Computed values

ligand exchange [Hf(OH)$_4$(H$_2$O)$_2$] + C$_3$H$_7$NO$_2$ → [Hf(C$_3$H$_6$NO$_2$)(OH)$_3$(H$_2$O)] + 2 H$_2$O in water, ligand, in any protonation state: L-alaninate by r²SCAN-D4/SMD//B3LYP-D4 with 12 explicit outer waters (remark: not checked against measurements, and ωB97M-V/SMD's mean absolute error on binding constants is 1.8 log units) -> log10 of the equilibrium constant at 25 °C 0.2
conversion of [Hf(OH)$_2$(H$_2$O)$_6$]²⁺ to [Hf(C$_3$H$_2$O$_4$)(H$_2$O)$_6$]²⁺ in water with uptake of one C$_3$H$_4$O$_4$ and loss of 2 H$_2$O, ligand, in any protonation state: malonate by PBE0-D3(BJ)/SMD//B3LYP-D4 with 12 explicit outer waters (remark: not checked against measurements, and ωB97M-V/SMD's mean absolute error on binding constants is 1.8 log units) -> log10 of the equilibrium constant at 25 °C 11.2
the aqueous equilibrium [SiF5(OH)]²⁻ + HF ⇌ [SiF6]²⁻ + H2O by ωB97M-V/SMD//B3LYP-D4 with 12 explicit outer waters (remark: not checked against measurements, and ωB97M-V/SMD's mean absolute error on binding constants is 1.8 log units) -> log10 of the equilibrium constant at 25 °C 4.7, standard Gibbs energy of reaction at 25 °C -26.6 kJ/mol
formation of [SiF$_3$(OH)(H$_2$O)] from [SiF$_2$(OH)$_2$] and HF in aqueous solution by r²SCAN-D4/SMD//B3LYP-D4 with no outer waters (remark: not checked against measurements, and ωB97M-V/SMD's mean absolute error on binding constants is 8.1 log units) -> log10 of the equilibrium constant at 25 °C 2.0
aqueous equilibrium [SiO(OH)3]⁻ + C2H5NO2 ⇌ [Si(C2H4NO2)(OH)4]⁻, ligand, in any protonation state: glycinate by ωB97M-V/SMD//B3LYP-D4 with 12 explicit outer waters plus a DLPNO-CCSD(T) correction found without them (remark: not checked against measurements, and ωB97M-V/SMD's mean absolute error on binding constants is 1.8 log units) -> log10 of the equilibrium constant at 25 °C -7.4
aqueous 1:1 reaction between [Hf(OH)$_6$]²⁻ and neutral C$_6$H$_8$O$_7$ yielding [Hf(C$_6$H$_5$O$_7$)(OH)$_3$]²⁻ with loss of 3 H$_2$O, ligand, in any protonation state: citrate by PBE0-D3(BJ)/SMD//B3LYP-D4 with 12 explicit outer waters (remark: not checked against measurements, and ωB97M-V/SMD's mean absolute error on binding constants is 1.8 log units; a structure keeps a stray imaginary mode) -> log10 of the equilibrium constant at 25 °C 21.3
the aqueous equilibrium [AsO2(OH)2]⁻ + C6H6O2 ⇌ [As(C6H4O2)(OH)4]⁻, ligand, in any protonation state: catecholate by PBE0-D3(BJ)/SMD//B3LYP-D4 with no outer waters (remark: not checked against measurements, and ωB97M-V/SMD's mean absolute error on binding constants is 8.1 log units) -> log10 of the equilibrium constant at 25 °C -0.8
the aqueous equilibrium [Zr(OH)2(H2O)6]²⁺ + H3PO4 ⇌ [Zr(H2PO4)(OH)(H2O)6]²⁺ + H2O, ligand, in any protonation state: phosphate by ωB97M-V/C-PCM//B3LYP-D4 with no outer waters (remark: not checked against measurements, and ωB97M-V/SMD's mean absolute error on binding constants is 8.1 log units) -> log10 of the equilibrium constant at 25 °C 4.1
the aqueous equilibrium [MoO4]²⁻ + H4SiO4 ⇌ [MoO3(H2SiO4)]²⁻ + H2O, ligand, in any protonation state: silicate by PBE0-D3(BJ)/SMD//B3LYP-D4 with 12 explicit outer waters (remark: not checked against measurements, and ωB97M-V/SMD's mean absolute error on binding constants is 1.8 log units) -> log10 of the equilibrium constant at 25 °C -5.0
[MoO$_4$]²⁻(aq) + H$_3$PO$_4$(aq) ⇌ [MoO$_2$(PO$_4$)(OH)(H$_2$O)]²⁻(aq), ligand, in any protonation state: phosphate by PBE0-D3(BJ)/SMD//B3LYP-D4 with 12 explicit outer waters (remark: not checked against measurements, and ωB97M-V/SMD's mean absolute error on binding constants is 1.8 log units) -> log10 of the equilibrium constant at 25 °C -3.5
the aqueous equilibrium [VO2(OH)2]⁻ + Cl⁻ + H⁺ ⇌ [VO2Cl(OH)]⁻ + H2O by DLPNO-CCSD(T)/CBS//B3LYP-D4 plus ωB97M-V/SMD solvation with no outer waters and a literature proton hydration energy (remark: not checked against measurements, and ωB97M-V/SMD's mean absolute error on binding constants is 8.1 log units; a large T1 diagnostic) -> log10 of the equilibrium constant at 25 °C 11.9
the aqueous equilibrium [MoO2(O2)2]²⁻ + H2O2 ⇌ [MoO(O2)3]²⁻ + H2O, ligand, in any protonation state: peroxide by r²SCAN-D4/SMD//B3LYP-D4 with no outer waters (remark: not checked against measurements, and ωB97M-V/SMD's mean absolute error on binding constants is 8.1 log units) -> log10 of the equilibrium constant at 25 °C 3.7
formation of [Sn(HO$_2$)(OH)$_5$]²⁻ from [Sn(OH)$_6$]²⁻ and H$_2$O$_2$ in aqueous solution with release of H$_2$O, ligand, in any protonation state: peroxide by ωB97M-V/SMD//B3LYP-D4 with no outer waters (remark: not checked against measurements, and ωB97M-V/SMD's mean absolute error on binding constants is 8.1 log units) -> log10 of the equilibrium constant at 25 °C 2.2, standard Gibbs energy of reaction at 25 °C -12.4 kJ/mol
substitution step from [WO$_2$(H$_2$PO$_4$)(OH)(H$_2$O)$_2$] + H$_3$PO$_4$ to [WO(H$_2$PO$_4$)$_2$(OH)$_2$(H$_2$O)] + H$_2$O in water, ligand, in any protonation state: phosphate by PBE0-D3(BJ)/SMD//B3LYP-D4 with 12 explicit outer waters (remark: not checked against measurements, and ωB97M-V/SMD's mean absolute error on binding constants is 1.8 log units) -> log10 of the equilibrium constant at 25 °C 1.3
ligand exchange [Sb(OH)$_3$] + C$_6$H$_8$O$_7$ → [Sb(C$_6$H$_6$O$_7$)(OH)] + 2 H$_2$O in water, ligand, in any protonation state: citrate by ωB97M-V/SMD//B3LYP-D4 with no outer waters (remark: not checked against measurements, and ωB97M-V/SMD's mean absolute error on binding constants is 8.1 log units) -> log10 of the equilibrium constant at 25 °C 5.0, standard Gibbs energy of reaction at 25 °C -28.3 kJ/mol
the aqueous equilibrium [SiO(OH)3]⁻ + C2H2O4 ⇌ [Si(C2O4)(OH)3]⁻ + H2O, ligand, in any protonation state: oxalate by PBE0-D3(BJ)/SMD//B3LYP-D4 with no outer waters (remark: not checked against measurements, and ωB97M-V/SMD's mean absolute error on binding constants is 8.1 log units) -> log10 of the equilibrium constant at 25 °C 12.4